DFT results

We ran r2SCAN on Zr₃GeO₈ in I4̄2m and found that its shear modulus is 64.1 GPa and its Young's modulus is 175 GPa.

We ran r2SCAN on CoIr₂ in P6₃mc and found that its shear modulus is 157 GPa and its Young's modulus is 403 GPa.

We ran r2SCAN on MgZnO2 in Pmc21 and found that its shear modulus is 46 GPa and its Young's modulus is 124 GPa.

When InSn3Sb in Cm is calculated with r2SCAN+rVV10, the shear modulus is 24 GPa and the Young's modulus is 60 GPa.

We ran r2SCAN+U on MnTiIrO₆ in P4₂nm and found that its shear modulus is 104 GPa and its Young's modulus is 274 GPa.

When BaHfSeS2 in Pnma is calculated with r2SCAN+rVV10, the shear modulus is 31 GPa and the Young's modulus is 81 GPa.

When Cr₄AlB₄ in Immm (without spin polarization) is calculated with r2SCAN, the shear modulus is 220 GPa and the Young's modulus is 519 GPa.

We ran r2SCAN on V₆Si₂AsSe₆ in P1 and found that its shear modulus is 19 GPa and its Young's modulus is 47 GPa.

We ran PBEsol on MnSi₂P₄ in Cm and found that its shear modulus is 81 GPa and its Young's modulus is 199 GPa.

When rhombohedral Li₃Fe₂(PO₄)₃ is calculated with r2SCAN+U, the shear modulus is 53 GPa and the Young's modulus is 135 GPa.

When TiNbFe₄Sn₂ in P4/mmm is calculated with PBEsol, the shear modulus is 80 GPa and the Young's modulus is 211 GPa.

When Ti3Mn3Ge2Si in P-62m is calculated with r2SCAN, the shear modulus is 83 GPa and the Young's modulus is 203 GPa.